Simulation summary

Task: estimate the r2SCAN result for ScAgGa2 (P4/mmm).
Answer: intraband plasma frequency 6.40 eV, rms electron group velocity at E_F 7.84 ×10⁵ m/s, ρλ 9.83 ×10⁻¹⁶ Ω m², smallest intraband plasma frequency 5.96 eV, maximum plasma frequency 6.61 eV and product of bulk resistivity and mean free path (ρ_0λ) along the optimal axis 9.20 ×10⁻¹⁶ Ω m²

Q: What does r²SCAN+U give for LiSrUBr6 (P-31c)?
A: The m_e* in the ab plane is 12 mₑ and the c-axis electron effective mass is 6.8 mₑ.

Task: estimate the r²SCAN+rVV10 result for KSmGeSe4 (P21).
Answer: average partial charge on potassium by Bader partitioning 0.84 e, average partial charge on samarium by Bader partitioning 1.89 e, average partial charge on germanium by Bader partitioning 1.01 e and average partial charge on selenium by Bader partitioning -0.94 e

Q: What does r2SCAN give for monoclinic As4 Ti1 W1 (Cm, no. 8)?
A: The bulk modulus K is 133 GPa.

Task: estimate the r2SCAN result for SrMg2ZnGa (I4mm).
Answer: partial DOS of Sr 4d states at E_F per eV and Sr atom 0.94, partial DOS of Zn 3d states at E_F per eV and Zn atom 0.009, partial DOS of Ga 4s states at E_F per eV and Ga atom 0.035 and partial DOS of Ga 4p states at E_F per eV and Ga atom 1.15

Q: What does r²SCAN+rVV10 give for triclinic Br3 Hg1 Na1 (P-1, no. 2)?
A: The energy above the convex hull is 36 meV per atom, the E_coh is 2.27 eV atom⁻¹, the density ρ is 5.14 g cm⁻³ and the heat of formation with spin-orbit effects included is -1.005 eV atom⁻¹.

Q: What does r2SCAN give for tetragonal Al2 Cu2 Hf2 Ni1 Pt1 (P-4m2, no. 115)?
A: The 3d orbital population per Cu atom (occupied states) is 9.7, the occupied Cu 3d band centre relative to E_F is -3.53 eV, the 3p orbital population per Al atom (occupied states) is 2.6 and the occupied Al 3p band centre relative to E_F is -3.46 eV.

Q: What does r²SCAN+U give for triclinic Cr3 O24 P6 Ti1 (P1, no. 1)?
A: The elastic constant C44 is 46.4 GPa, the elastic constant C55 is 44.2 GPa, the elastic constant C66 is 64.1 GPa, the elastic constant C14 is -3.1 GPa, the elastic constant C15 is 4.2 GPa and the elastic constant C16 is -2.2 GPa.

Task: estimate the r²SCAN+rVV10 result for orthorhombic Cl8 O2 Si3 (Pnma, no. 62).
Answer: cell volume per atom 25 Å³/atom

Task: estimate the r2SCAN result for Zr4Se5S (C2/m).
Answer: 4d orbital population per Zr atom (occupied states) 3.0, occupied Zr 4d band centre relative to E_F -3.47 eV, 4p orbital population per Se atom (occupied states) 4.5, occupied Se 4p band centre relative to E_F -3.39 eV, 3p orbital population per S atom (occupied states) 4.4 and occupied S 3p band centre relative to E_F -6.51 eV

Q: What does r2SCAN give for rhombohedral B15 Gd2 K7 O30 Sr1 (R32, no. 155)?
A: The minimum boron–oxygen bond distance d_min is 1.33 Å, the minimum gadolinium–oxygen bond distance d_min is 2.24 Å, the minimum strontium–oxygen bond distance d_min is 2.54 Å and the minimum potassium–oxygen bond distance d_min is 2.76 Å.

Task: estimate the r2SCAN result for orthorhombic Mg1 N3 Zr2 (Pnma, no. 62).
Answer: bare intraband plasma frequency ħω_p 4.72 eV, unscreened plasma energy (minimum over polarisation directions) 3.96 eV, lowest volume plasmon energy E_p 2.19 eV, width of the transparent region above the plasmon frequency 0.82 eV, plasmonic FOM (−Re ε/Im ε) at 633 nm 0.36 and percentage of solar radiation absorbed by an opaque slab 49 %

Q: What does r2SCAN give for orthorhombic Ni5 Sc1 Si2 (Immm, no. 71) (remark: metallic, and in good metals electrons carry most of the heat)?
A: The bulk modulus divided by modulus of rigidity is 2.19, the longitudinal elastic wave velocity (v_l) is 6.55 km/s, the shear sound velocity is 3.49 km/s, the Debye-averaged speed of sound is 3.90 km/s, the θ_D is 501 K and the lower limit of lattice thermal conductivity is 1.4 W/(m K).

Task: estimate the r²SCAN+rVV10 result for monoclinic Na1 Pa1 Rb1 S3 (P21/m, no. 11).
Answer: m*_DOS (electrons) 9.7 mₑ, N_C (300 K) 7.6e+20 per cm³, energy difference from the first conduction band to the next with the same spin 0.00 eV, ΔE from CBM to opposite-spin CBM 0.26 eV, hole effective mass 17 mₑ and m_dh* 13 mₑ

Q: What does r2SCAN give for cubic Al1 Ir1 Mg1 Ni1 (F-43m, no. 216)?
A: The intraband plasma frequency is 4.66 eV, the rms electron group velocity at E_F is 5.21 ×10⁵ m/s and the ρλ is 15.1 ×10⁻¹⁶ Ω m².

Task: estimate the r2SCAN result for monoclinic In2 La3 Zn4 (C2/m, no. 12).
Answer: magnetisation μ_0M 0.062 T and degree of spin polarisation at the Fermi energy 32 %

Task: estimate the r²SCAN+rVV10 result for C7H6N4S (P-1).
Answer: 2p orbital population per C atom (occupied states) 2.7, occupied C 2p band center relative to the valence band maximum -5.28 eV, 1s orbital population per H atom (occupied states) 0.6, occupied H 1s band center relative to the valence band maximum -4.98 eV, 2p orbital population per N atom (occupied states) 3.3 and occupied N 2p band center relative to the valence band maximum -4.08 eV

Task: estimate the r²SCAN+rVV10 result for Rb3Dy3US8 (R-3m) (remark: 4f levels left out).
Answer: energy above the convex hull 10 meV per atom, density ρ 4.79 g cm⁻³, net non-4f magnetic moment 0.00 μB per formula unit and heat of formation with spin-orbit effects included -2.081 eV atom⁻¹

Q: What does r²SCAN+rVV10 give for trigonal F6 Ga2 H2 Mg1 (P-3m1, no. 164)?
A: The principal component of the electric field gradient at the magnesium site is 0.108 ×10²¹ V/m², the Mg-site field-gradient asymmetry parameter is 0.00, the Mg NQCC (absolute value) is 0.519 MHz, the highest-frequency Mg NQR line is 0.156 MHz, the principal component of the electric field gradient at the gallium site is -14.7 ×10²¹ V/m² and the Ga-site field-gradient asymmetry parameter is 0.00.

Task: estimate the r²SCAN+rVV10 result for C10H8Br2Cl2CuN2 (P21/c).
Answer: ΔE_f -0.1 eV atom⁻¹

Task: estimate the r2SCAN result for orthorhombic Bi1 O1 Sc4 Sn1 (Cmcm, no. 63).
Answer: 3d orbital population per Sc atom (occupied states) 1.8, occupied Sc 3d band centre relative to E_F -2.12 eV, 5s orbital population per Sn atom (occupied states) 1.4, occupied Sn 5s band centre relative to E_F -8.01 eV, 5p orbital population per Sn atom (occupied states) 3.5 and occupied Sn 5p band centre relative to E_F -2.46 eV

Q: What does r2SCAN give for rhombohedral Hf3 N8 Ti1 Zr4 (R-3m, no. 166)?
A: The N(E_F) including spin-orbit coupling is 0.34 per eV per atom and the atomisation energy per atom including spin-orbit effects is 7.12 eV atom⁻¹.

Q: What does r²SCAN+rVV10 give for orthorhombic C12H8N2O4Zn (Fdd2, no. 43)?
A: The average electron effective mass is 15.00 mₑ.

Task: estimate the r²SCAN shifted to the HSE06 gap with spin–orbit coupling result for Cs3KCd2Pb2 (Pm).
Answer: calculated onset energy in excess of the band gap E_g 0.28 eV, direct optical absorption onset E_onset at 10 μm⁻¹ 1.27 eV, direct absorption coefficient at 589 nm 59 per μm and ideal PCE at 0.5 μm absorber thickness (direct transitions only) 10.3 %